Relaxed structures from a DFT study of the reaction P2(g) → P2* (adsorption of a growth species) on clean InAs(001)-β2(2×4)

They can include metastable forms and reference structures, such as a clean host or a free molecule. Learned potentials proposed many of the starting structures, and made any amorphous part.

A slab (As56H24In44P2), relaxed in r2SCAN+rVV10 with the first 56 atoms held:
126
Lattice="17.2042 0 0 0 17.2042 0 0 0 22.5" pbc="T T F"
H 0.987 0 6
H 3.314 0 6
H 7.615 0 6
H 9.589 0 6
H 11.916 0 6
H 16.217 0 6
H 3.314 4.301 6
H 5.288 4.301 6
H 7.615 4.301 6
H 11.916 4.301 6
H 13.89 4.301 6
H 16.217 4.301 6
H 0.987 8.602 6
H 3.314 8.602 6
H 7.615 8.602 6
H 9.589 8.602 6
H 11.916 8.602 6
H 16.217 8.602 6
H 3.314 12.903 6
H 5.288 12.903 6
H 7.615 12.903 6
H 11.916 12.903 6
H 13.89 12.903 6
H 16.217 12.903 6
As 2.15 0 6.994
As 6.452 0 6.994
As 10.753 0 6.994
As 15.054 0 6.994
As 2.15 4.301 6.994
As 6.452 4.301 6.994
As 10.753 4.301 6.994
As 15.054 4.301 6.994
As 2.15 8.602 6.994
As 6.452 8.602 6.994
As 10.753 8.602 6.994
As 15.054 8.602 6.994
As 2.15 12.903 6.994
As 6.452 12.903 6.994
As 10.753 12.903 6.994
As 15.054 12.903 6.994
In 2.15 2.15 8.514
In 6.452 2.15 8.514
In 10.753 2.15 8.514
In 15.054 2.15 8.514
In 2.15 6.452 8.514
In 6.452 6.452 8.514
In 10.753 6.452 8.514
In 15.054 6.452 8.514
In 2.15 10.753 8.514
In 6.452 10.753 8.514
In 10.753 10.753 8.514
In 15.054 10.753 8.514
In 2.15 15.054 8.514
In 6.452 15.054 8.514
In 10.753 15.054 8.514
In 15.054 15.054 8.514
As 12.901 2.131 9.974
As 0.05 2.242 9.967
As 4.327 2.181 10.026
As 8.63 2.283 10.037
As 8.613 6.327 10.006
As 4.322 6.43 10.034
As 0.042 10.842 9.991
As 4.321 10.773 10.033
As 12.897 10.793 9.953
As 8.614 10.887 10.001
As 8.63 14.938 10.04
As 4.326 15.025 10.03
As 12.973 6.382 10.108
As 17.193 6.353 10.129
As 17.191 15 10.137
As 12.972 15.074 10.129
In 8.713 0.011 11.346
In 8.548 8.608 11.281
In 13.089 8.656 11.42
In 17.159 8.654 11.433
In 4.4 0.003 11.464
In 16.989 0.112 11.48
In 4.358 8.601 11.488
In 13.327 0.096 11.559
In 4.472 4.302 11.637
In 13.091 12.848 11.634
In 4.459 12.9 11.636
In 13.152 4.158 11.67
In 17.157 4.186 11.741
In 17.164 12.826 11.733
In 8.707 12.882 11.746
In 8.73 4.334 11.753
As 10.778 8.602 12.633
As 2.109 0.009 12.843
As 6.587 0.004 12.844
As 10.957 0.019 12.799
As 2.117 8.607 12.945
As 6.528 8.601 12.875
As 15.114 9.611 12.941
As 2.288 4.294 13.213
As 2.278 12.9 13.224
As 15.186 0.891 13.269
As 15.141 3.393 13.291
As 6.565 4.31 13.335
As 10.932 4.363 13.283
As 15.077 12.092 13.278
As 6.552 12.896 13.337
As 10.91 12.86 13.276
In 2.925 1.982 14.341
In 10.257 2.017 14.335
In 2.921 15.229 14.326
In 10.253 15.219 14.317
In 2.95 6.578 14.376
In 2.955 10.62 14.392
In 10.568 6.755 14.509
P 14.243 8.084 14.495
In 10.591 10.47 14.483
In 6.589 1.912 14.648
In 6.587 15.297 14.644
In 6.646 6.695 14.681
In 6.65 10.508 14.68
P 12.494 8.639 15.341
As 4.5 1.24 16.247
As 8.681 1.243 16.242
As 8.728 9.856 16.238
As 4.495 15.961 16.239
As 8.682 15.964 16.237
As 4.522 7.35 16.262
As 8.709 7.364 16.257
As 4.532 9.841 16.269

A slab (As56H24In44P2), relaxed in r2SCAN+rVV10 with the first 56 atoms held:
126
Lattice="17.2042 0 0 0 17.2042 0 0 0 22.5" pbc="T T F"
H 0.987 0 6
H 3.314 0 6
H 7.615 0 6
H 9.589 0 6
H 11.916 0 6
H 16.217 0 6
H 3.314 4.301 6
H 5.288 4.301 6
H 7.615 4.301 6
H 11.916 4.301 6
H 13.89 4.301 6
H 16.217 4.301 6
H 0.987 8.602 6
H 3.314 8.602 6
H 7.615 8.602 6
H 9.589 8.602 6
H 11.916 8.602 6
H 16.217 8.602 6
H 3.314 12.903 6
H 5.288 12.903 6
H 7.615 12.903 6
H 11.916 12.903 6
H 13.89 12.903 6
H 16.217 12.903 6
As 2.15 0 6.994
As 6.452 0 6.994
As 10.753 0 6.994
As 15.054 0 6.994
As 2.15 4.301 6.994
As 6.452 4.301 6.994
As 10.753 4.301 6.994
As 15.054 4.301 6.994
As 2.15 8.602 6.994
As 6.452 8.602 6.994
As 10.753 8.602 6.994
As 15.054 8.602 6.994
As 2.15 12.903 6.994
As 6.452 12.903 6.994
As 10.753 12.903 6.994
As 15.054 12.903 6.994
In 2.15 2.15 8.514
In 6.452 2.15 8.514
In 10.753 2.15 8.514
In 15.054 2.15 8.514
In 2.15 6.452 8.514
In 6.452 6.452 8.514
In 10.753 6.452 8.514
In 15.054 6.452 8.514
In 2.15 10.753 8.514
In 6.452 10.753 8.514
In 10.753 10.753 8.514
In 15.054 10.753 8.514
In 2.15 15.054 8.514
In 6.452 15.054 8.514
In 10.753 15.054 8.514
In 15.054 15.054 8.514
As 12.9 2.095 9.965
As 0.049 2.246 9.966
As 4.326 2.187 10.027
As 8.622 2.271 10.016
As 4.327 6.431 10.033
As 8.628 6.389 10.033
As 12.894 10.666 9.968
As 0.044 10.844 9.988
As 4.323 10.782 10.032
As 8.619 10.866 10.013
As 4.323 15.025 10.033
As 8.618 14.958 10.017
As 12.97 6.392 10.111
As 17.196 6.396 10.126
As 17.187 15.014 10.143
As 12.971 15.062 10.128
In 8.697 0.012 11.345
In 8.732 8.644 11.4
In 4.393 0.007 11.46
In 16.985 0.128 11.49
In 4.407 8.607 11.477
In 13.259 8.592 11.544
In 17.016 8.691 11.478
In 12.872 12.787 11.544
In 13.325 0.081 11.578
In 13.16 4.151 11.608
In 4.455 4.308 11.641
In 4.448 12.903 11.642
In 17.151 4.216 11.71
In 8.688 4.324 11.693
In 0.088 12.833 11.72
In 8.628 12.905 11.698
As 2.106 0.019 12.844
As 6.575 0.011 12.846
As 10.944 0.038 12.789
As 10.967 8.646 12.834
As 2.118 8.613 12.867
As 6.592 8.617 12.861
As 15.025 11.844 12.959
As 2.271 4.308 13.212
As 10.894 4.305 13.21
As 15.141 9.37 13.234
As 10.779 12.897 13.218
As 15.181 0.909 13.275
As 15.128 3.411 13.259
As 6.56 4.316 13.328
As 2.3 12.894 13.278
As 6.527 12.901 13.344
In 2.913 1.999 14.341
In 10.204 2.009 14.326
In 2.941 6.615 14.338
In 10.232 6.628 14.316
In 10.239 15.241 14.29
In 2.913 15.252 14.342
In 2.966 10.563 14.378
In 6.573 1.92 14.649
In 10.804 10.574 14.629
In 6.579 15.303 14.645
In 6.618 6.711 14.668
In 6.696 10.505 14.686
P 14.535 12.409 15.228
P 12.846 11.624 15.959
As 8.66 1.238 16.249
As 4.487 1.253 16.249
As 8.792 9.881 16.233
As 4.493 15.975 16.25
As 8.679 15.959 16.23
As 4.515 7.354 16.25
As 8.715 7.401 16.261
As 4.559 9.839 16.262

A slab (As56H24In44P2), relaxed in r2SCAN+rVV10 with the first 56 atoms held:
126
Lattice="17.2042 0 0 0 17.2042 0 0 0 22.5" pbc="T T F"
H 0.987 0 6
H 3.314 0 6
H 7.615 0 6
H 9.589 0 6
H 11.916 0 6
H 16.217 0 6
H 3.314 4.301 6
H 5.288 4.301 6
H 7.615 4.301 6
H 11.916 4.301 6
H 13.89 4.301 6
H 16.217 4.301 6
H 0.987 8.602 6
H 3.314 8.602 6
H 7.615 8.602 6
H 9.589 8.602 6
H 11.916 8.602 6
H 16.217 8.602 6
H 3.314 12.903 6
H 5.288 12.903 6
H 7.615 12.903 6
H 11.916 12.903 6
H 13.89 12.903 6
H 16.217 12.903 6
As 2.15 0 6.994
As 6.452 0 6.994
As 10.753 0 6.994
As 15.054 0 6.994
As 2.15 4.301 6.994
As 6.452 4.301 6.994
As 10.753 4.301 6.994
As 15.054 4.301 6.994
As 2.15 8.602 6.994
As 6.452 8.602 6.994
As 10.753 8.602 6.994
As 15.054 8.602 6.994
As 2.15 12.903 6.994
As 6.452 12.903 6.994
As 10.753 12.903 6.994
As 15.054 12.903 6.994
In 2.15 2.15 8.514
In 6.452 2.15 8.514
In 10.753 2.15 8.514
In 15.054 2.15 8.514
In 2.15 6.452 8.514
In 6.452 6.452 8.514
In 10.753 6.452 8.514
In 15.054 6.452 8.514
In 2.15 10.753 8.514
In 6.452 10.753 8.514
In 10.753 10.753 8.514
In 15.054 10.753 8.514
In 2.15 15.054 8.514
In 6.452 15.054 8.514
In 10.753 15.054 8.514
In 15.054 15.054 8.514
As 12.9 2.094 9.965
As 0.049 2.245 9.965
As 4.326 2.187 10.027
As 8.622 2.271 10.016
As 4.327 6.432 10.033
As 8.629 6.389 10.033
As 12.894 10.666 9.968
As 0.044 10.845 9.988
As 4.323 10.782 10.032
As 8.619 10.866 10.013
As 4.323 15.025 10.033
As 8.618 14.958 10.018
As 12.97 6.392 10.11
As 17.196 6.396 10.126
As 17.187 15.014 10.144
As 12.972 15.063 10.128
In 8.697 0.013 11.345
In 8.731 8.644 11.4
In 4.392 0.007 11.46
In 16.985 0.127 11.491
In 4.406 8.607 11.478
In 13.258 8.591 11.544
In 17.018 8.691 11.477
In 12.871 12.787 11.545
In 13.325 0.081 11.578
In 13.16 4.151 11.608
In 4.455 4.308 11.639
In 4.448 12.903 11.642
In 17.15 4.216 11.708
In 8.689 4.324 11.693
In 0.089 12.834 11.721
In 8.628 12.905 11.698
As 2.106 0.019 12.844
As 6.575 0.011 12.846
As 10.943 0.038 12.788
As 10.967 8.646 12.835
As 2.118 8.613 12.868
As 6.592 8.618 12.862
As 15.026 11.842 12.958
As 2.27 4.308 13.209
As 10.894 4.307 13.21
As 15.142 9.368 13.232
As 10.779 12.897 13.218
As 15.181 0.909 13.276
As 15.128 3.411 13.259
As 6.56 4.317 13.326
As 2.301 12.894 13.28
As 6.526 12.901 13.345
In 2.913 2 14.339
In 10.204 2.01 14.325
In 2.941 6.613 14.337
In 10.229 6.628 14.317
In 10.238 15.241 14.291
In 2.914 15.252 14.343
In 2.966 10.563 14.38
In 6.573 1.922 14.648
In 10.799 10.573 14.63
In 6.578 15.304 14.646
In 6.618 6.711 14.668
In 6.694 10.505 14.688
P 14.535 12.407 15.227
P 12.846 11.619 15.955
As 8.659 1.239 16.248
As 4.486 1.258 16.248
As 8.789 9.881 16.236
As 8.678 15.96 16.23
As 4.515 7.349 16.25
As 8.714 7.401 16.263
As 4.558 9.834 16.264
As 4.492 15.98 16.251

A slab (As56H24In44P2), relaxed in r2SCAN+rVV10 with the first 56 atoms held:
126
Lattice="17.2042 0 0 0 17.2042 0 0 0 22.5" pbc="T T F"
H 0.987 0 6
H 3.314 0 6
H 7.615 0 6
H 9.589 0 6
H 11.916 0 6
H 16.217 0 6
H 3.314 4.301 6
H 5.288 4.301 6
H 7.615 4.301 6
H 11.916 4.301 6
H 13.89 4.301 6
H 16.217 4.301 6
H 0.987 8.602 6
H 3.314 8.602 6
H 7.615 8.602 6
H 9.589 8.602 6
H 11.916 8.602 6
H 16.217 8.602 6
H 3.314 12.903 6
H 5.288 12.903 6
H 7.615 12.903 6
H 11.916 12.903 6
H 13.89 12.903 6
H 16.217 12.903 6
As 2.15 0 6.994
As 6.452 0 6.994
As 10.753 0 6.994
As 15.054 0 6.994
As 2.15 4.301 6.994
As 6.452 4.301 6.994
As 10.753 4.301 6.994
As 15.054 4.301 6.994
As 2.15 8.602 6.994
As 6.452 8.602 6.994
As 10.753 8.602 6.994
As 15.054 8.602 6.994
As 2.15 12.903 6.994
As 6.452 12.903 6.994
As 10.753 12.903 6.994
As 15.054 12.903 6.994
In 2.15 2.15 8.514
In 6.452 2.15 8.514
In 10.753 2.15 8.514
In 15.054 2.15 8.514
In 2.15 6.452 8.514
In 6.452 6.452 8.514
In 10.753 6.452 8.514
In 15.054 6.452 8.514
In 2.15 10.753 8.514
In 6.452 10.753 8.514
In 10.753 10.753 8.514
In 15.054 10.753 8.514
In 2.15 15.054 8.514
In 6.452 15.054 8.514
In 10.753 15.054 8.514
In 15.054 15.054 8.514
As 12.9 2.113 9.973
As 4.326 2.183 10.029
As 0.051 2.269 9.968
As 8.622 2.27 10.023
As 8.614 6.322 10.006
As 4.324 6.427 10.036
As 12.903 10.675 9.973
As 4.325 10.77 10.037
As 0.047 10.856 9.992
As 8.615 10.868 10.007
As 4.328 15.021 10.032
As 8.623 14.955 10.023
As 12.954 6.373 10.086
As 17.191 6.405 10.148
As 12.972 15.046 10.133
As 17.2 15.033 10.126
In 8.609 8.587 11.299
In 8.707 0.013 11.35
In 4.394 0.002 11.462
In 16.988 0.14 11.48
In 4.388 8.596 11.488
In 17.162 8.706 11.503
In 13.336 0.076 11.554
In 13.13 4.163 11.649
In 4.457 4.303 11.644
In 13.163 8.55 11.55
In 13.144 12.773 11.578
In 4.464 12.897 11.638
In 17.138 4.223 11.733
In 8.698 4.31 11.731
In 8.69 12.905 11.701
In 17.199 12.865 11.706
As 10.812 8.633 12.726
As 2.107 0.011 12.844
As 6.58 0.002 12.847
As 10.956 0.008 12.79
As 6.566 8.593 12.876
As 2.158 8.597 12.957
As 15.115 9.711 13
As 2.277 4.3 13.224
As 10.883 4.317 13.233
As 2.293 12.9 13.229
As 10.898 12.906 13.216
As 15.18 0.908 13.268
As 15.12 3.412 13.276
As 6.557 4.306 13.338
As 15.151 12.185 13.272
As 6.562 12.898 13.335
P 13.313 7.242 14.156
In 2.92 1.985 14.343
In 10.236 1.998 14.315
In 10.213 10.603 14.32
In 2.919 15.232 14.328
In 10.215 15.228 14.303
In 2.994 6.569 14.386
In 2.969 10.617 14.395
In 10.645 6.682 14.524
In 6.581 1.908 14.654
In 6.699 6.689 14.682
In 6.627 10.506 14.675
In 6.576 15.3 14.652
P 14.283 8.779 15.045
As 8.677 1.242 16.241
As 4.485 15.962 16.247
As 8.671 15.963 16.244
As 4.492 1.24 16.253
As 8.786 7.347 16.267
As 4.577 7.353 16.27
As 4.55 9.84 16.286
As 8.725 9.83 16.285

A slab (As56H24In44P2), relaxed in r2SCAN+rVV10 with the first 56 atoms held:
126
Lattice="17.2042 0 0 0 17.2042 0 0 0 22.5" pbc="T T F"
H 0.987 0 6
H 3.314 0 6
H 7.615 0 6
H 9.589 0 6
H 11.916 0 6
H 16.217 0 6
H 3.314 4.301 6
H 5.288 4.301 6
H 7.615 4.301 6
H 11.916 4.301 6
H 13.89 4.301 6
H 16.217 4.301 6
H 0.987 8.602 6
H 3.314 8.602 6
H 7.615 8.602 6
H 9.589 8.602 6
H 11.916 8.602 6
H 16.217 8.602 6
H 3.314 12.903 6
H 5.288 12.903 6
H 7.615 12.903 6
H 11.916 12.903 6
H 13.89 12.903 6
H 16.217 12.903 6
As 2.15 0 6.994
As 6.452 0 6.994
As 10.753 0 6.994
As 15.054 0 6.994
As 2.15 4.301 6.994
As 6.452 4.301 6.994
As 10.753 4.301 6.994
As 15.054 4.301 6.994
As 2.15 8.602 6.994
As 6.452 8.602 6.994
As 10.753 8.602 6.994
As 15.054 8.602 6.994
As 2.15 12.903 6.994
As 6.452 12.903 6.994
As 10.753 12.903 6.994
As 15.054 12.903 6.994
In 2.15 2.15 8.514
In 6.452 2.15 8.514
In 10.753 2.15 8.514
In 15.054 2.15 8.514
In 2.15 6.452 8.514
In 6.452 6.452 8.514
In 10.753 6.452 8.514
In 15.054 6.452 8.514
In 2.15 10.753 8.514
In 6.452 10.753 8.514
In 10.753 10.753 8.514
In 15.054 10.753 8.514
In 2.15 15.054 8.514
In 6.452 15.054 8.514
In 10.753 15.054 8.514
In 15.054 15.054 8.514
As 12.9 10.837 9.941
As 0.051 2.237 9.971
As 4.327 2.182 10.028
As 12.903 2.158 9.974
As 8.626 2.284 10.026
As 8.612 6.329 10.001
As 4.323 6.429 10.037
As 0.04 10.815 10.009
As 4.322 10.764 10.039
As 8.611 10.889 9.994
As 4.327 15.02 10.032
As 8.624 14.964 10.023
As 17.194 6.331 10.131
As 12.977 6.398 10.129
As 17.195 14.989 10.135
As 12.973 15.087 10.125
In 8.711 0.024 11.347
In 8.591 8.61 11.277
In 13.09 8.708 11.399
In 4.399 0.001 11.462
In 13.328 0.113 11.545
In 16.988 0.102 11.479
In 4.371 8.594 11.5
In 17.168 8.618 11.452
In 4.473 4.301 11.641
In 4.463 12.893 11.637
In 13.129 12.869 11.628
In 13.137 4.168 11.711
In 8.721 4.327 11.739
In 17.18 12.817 11.732
In 8.692 12.914 11.701
In 17.147 4.171 11.759
As 10.791 8.554 12.657
As 2.11 0.004 12.842
As 6.585 0.001 12.844
As 10.958 0.003 12.79
As 6.561 8.593 12.866
As 2.129 8.586 12.971
As 15.105 9.623 13.004
As 2.293 4.293 13.223
As 2.289 12.889 13.232
As 10.898 12.901 13.22
As 15.186 0.867 13.267
As 15.136 3.37 13.311
As 6.573 4.307 13.334
As 10.897 4.327 13.259
As 15.106 12.102 13.285
As 6.565 12.893 13.333
In 2.929 1.977 14.341
In 10.251 1.998 14.314
In 10.316 10.533 14.276
In 2.921 15.226 14.326
In 10.222 15.225 14.31
In 3.014 6.561 14.387
In 2.983 10.609 14.394
In 6.591 1.909 14.649
In 10.851 6.716 14.583
P 13.528 8.883 14.614
In 6.583 15.295 14.645
In 6.755 6.691 14.675
P 13.527 6.862 14.657
In 6.669 10.497 14.672
As 4.501 1.233 16.248
As 8.685 1.241 16.237
As 8.859 7.342 16.227
As 8.789 9.824 16.245
As 4.493 15.955 16.242
As 8.673 15.963 16.243
As 4.614 7.342 16.253
As 4.576 9.832 16.271

A slab (As56H24In44P2), relaxed in r2SCAN+rVV10 with the first 56 atoms held:
126
Lattice="17.2042 0 0 0 17.2042 0 0 0 22.5" pbc="T T F"
H 0.987 0 6
H 3.314 0 6
H 7.615 0 6
H 9.589 0 6
H 11.916 0 6
H 16.217 0 6
H 3.314 4.301 6
H 5.288 4.301 6
H 7.615 4.301 6
H 11.916 4.301 6
H 13.89 4.301 6
H 16.217 4.301 6
H 0.987 8.602 6
H 3.314 8.602 6
H 7.615 8.602 6
H 9.589 8.602 6
H 11.916 8.602 6
H 16.217 8.602 6
H 3.314 12.903 6
H 5.288 12.903 6
H 7.615 12.903 6
H 11.916 12.903 6
H 13.89 12.903 6
H 16.217 12.903 6
As 2.15 0 6.994
As 6.452 0 6.994
As 10.753 0 6.994
As 15.054 0 6.994
As 2.15 4.301 6.994
As 6.452 4.301 6.994
As 10.753 4.301 6.994
As 15.054 4.301 6.994
As 2.15 8.602 6.994
As 6.452 8.602 6.994
As 10.753 8.602 6.994
As 15.054 8.602 6.994
As 2.15 12.903 6.994
As 6.452 12.903 6.994
As 10.753 12.903 6.994
As 15.054 12.903 6.994
In 2.15 2.15 8.514
In 6.452 2.15 8.514
In 10.753 2.15 8.514
In 15.054 2.15 8.514
In 2.15 6.452 8.514
In 6.452 6.452 8.514
In 10.753 6.452 8.514
In 15.054 6.452 8.514
In 2.15 10.753 8.514
In 6.452 10.753 8.514
In 10.753 10.753 8.514
In 15.054 10.753 8.514
In 2.15 15.054 8.514
In 6.452 15.054 8.514
In 10.753 15.054 8.514
In 15.054 15.054 8.514
As 12.896 2.109 9.972
As 4.325 2.173 10.023
As 0.05 2.253 9.965
As 8.624 2.255 10.022
As 8.618 6.325 10.005
As 4.327 6.432 10.035
As 12.892 10.714 9.974
As 0.049 10.846 9.971
As 4.326 10.772 10.033
As 8.617 10.886 10
As 4.326 15.027 10.026
As 8.625 14.95 10.027
As 12.967 6.442 10.142
As 17.193 6.414 10.132
As 17.193 15.011 10.131
As 12.97 15.051 10.137
In 8.618 8.607 11.267
In 8.704 0.002 11.36
In 4.385 -0.001 11.466
In 16.984 0.121 11.473
In 4.363 8.603 11.492
In 16.971 8.72 11.488
In 13.331 0.077 11.564
In 13.166 4.175 11.606
In 4.43 4.296 11.622
In 13.284 8.677 11.574
In 13.164 12.791 11.6
In 4.429 12.903 11.627
In 17.144 4.228 11.702
In 8.685 4.3 11.711
In 17.139 12.823 11.706
In 8.682 12.901 11.714
As 10.82 8.602 12.701
As 2.098 0.007 12.844
As 6.574 -0.001 12.85
As 10.95 0.003 12.806
As 6.585 8.605 12.842
As 2.083 8.61 12.879
As 2.262 4.299 13.208
As 10.878 4.289 13.225
As 2.26 12.897 13.213
As 10.882 12.902 13.219
As 15.182 0.913 13.263
As 15.127 3.415 13.256
As 6.542 4.271 13.303
As 15.149 9.509 13.267
As 15.113 12.013 13.257
As 6.54 12.923 13.311
In 2.907 1.989 14.332
In 10.221 1.978 14.348
In 2.942 6.608 14.321
In 2.942 10.595 14.342
In 2.907 15.217 14.319
In 10.222 15.221 14.332
In 10.619 6.654 14.409
In 10.664 10.546 14.42
In 6.648 6.655 14.59
In 6.642 10.54 14.609
In 6.569 1.897 14.663
In 6.566 15.302 14.659
As 4.473 1.243 16.249
As 4.55 7.347 16.198
As 4.548 9.835 16.212
As 4.469 15.964 16.241
As 8.657 1.232 16.269
As 8.659 15.954 16.261
As 8.205 7.349 16.739
P 10.597 7.477 16.778
P 10.595 9.706 16.785
As 8.204 9.826 16.751

A slab (As56H24In44P2), relaxed in r2SCAN+rVV10 with the first 56 atoms held:
126
Lattice="17.2042 0 0 0 17.2042 0 0 0 22.5" pbc="T T F"
H 0.987 0 6
H 3.314 0 6
H 7.615 0 6
H 9.589 0 6
H 11.916 0 6
H 16.217 0 6
H 3.314 4.301 6
H 5.288 4.301 6
H 7.615 4.301 6
H 11.916 4.301 6
H 13.89 4.301 6
H 16.217 4.301 6
H 0.987 8.602 6
H 3.314 8.602 6
H 7.615 8.602 6
H 9.589 8.602 6
H 11.916 8.602 6
H 16.217 8.602 6
H 3.314 12.903 6
H 5.288 12.903 6
H 7.615 12.903 6
H 11.916 12.903 6
H 13.89 12.903 6
H 16.217 12.903 6
As 2.15 0 6.994
As 6.452 0 6.994
As 10.753 0 6.994
As 15.054 0 6.994
As 2.15 4.301 6.994
As 6.452 4.301 6.994
As 10.753 4.301 6.994
As 15.054 4.301 6.994
As 2.15 8.602 6.994
As 6.452 8.602 6.994
As 10.753 8.602 6.994
As 15.054 8.602 6.994
As 2.15 12.903 6.994
As 6.452 12.903 6.994
As 10.753 12.903 6.994
As 15.054 12.903 6.994
In 2.15 2.15 8.514
In 6.452 2.15 8.514
In 10.753 2.15 8.514
In 15.054 2.15 8.514
In 2.15 6.452 8.514
In 6.452 6.452 8.514
In 10.753 6.452 8.514
In 15.054 6.452 8.514
In 2.15 10.753 8.514
In 6.452 10.753 8.514
In 10.753 10.753 8.514
In 15.054 10.753 8.514
In 2.15 15.054 8.514
In 6.452 15.054 8.514
In 10.753 15.054 8.514
In 15.054 15.054 8.514
As 12.897 2.036 9.95
As 4.322 2.181 10.032
As 8.617 2.238 10.017
As 0.043 2.273 9.987
As 8.617 6.349 10.012
As 4.326 6.422 10.033
As 12.901 10.696 9.971
As 4.328 10.775 10.029
As 8.629 10.806 10.034
As 0.05 10.875 9.966
As 8.621 14.921 10.018
As 4.326 15.016 10.031
As 12.958 6.497 10.107
As 17.198 6.478 10.118
As 12.98 15.041 10.141
As 17.187 15.052 10.146
In 8.692 17.179 11.344
In 12.892 4.193 11.447
In 8.752 8.559 11.416
In 16.979 0.158 11.529
In 4.416 8.6 11.474
In 16.995 8.769 11.512
In 4.384 17.199 11.458
In 13.311 0.047 11.611
In 4.434 4.302 11.644
In 13.321 8.694 11.616
In 13.169 12.769 11.594
In 4.452 12.892 11.642
In 0.095 4.316 11.657
In 8.579 4.306 11.682
In 8.688 12.864 11.698
In 17.139 12.852 11.702
As 10.934 17.116 12.798
As 6.568 17.192 12.846
As 2.102 0.001 12.858
As 15.05 3.486 12.907
As 10.991 8.52 12.859
As 2.126 8.615 12.853
As 6.6 8.587 12.865
As 10.789 4.235 13.143
As 10.895 12.849 13.213
As 2.265 12.891 13.208
As 15.143 0.943 13.327
As 2.281 4.311 13.266
As 15.192 9.533 13.295
As 15.127 12.038 13.258
As 6.556 12.881 13.329
As 6.508 4.298 13.354
In 10.229 1.929 14.269
P 14.338 5.322 14.262
In 10.237 10.536 14.33
In 10.191 15.141 14.328
In 2.906 15.2 14.328
In 2.913 1.97 14.357
In 2.948 6.648 14.353
In 2.938 10.591 14.351
In 10.713 6.585 14.638
In 6.564 15.278 14.645
In 6.579 1.891 14.655
In 6.666 6.695 14.687
In 6.612 10.488 14.677
P 12.642 4.848 15.27
As 8.685 1.228 16.228
As 4.474 15.947 16.24
As 8.652 15.948 16.247
As 4.492 1.225 16.258
As 8.748 7.31 16.27
As 4.532 7.361 16.257
As 4.511 9.845 16.262
As 8.705 9.793 16.274
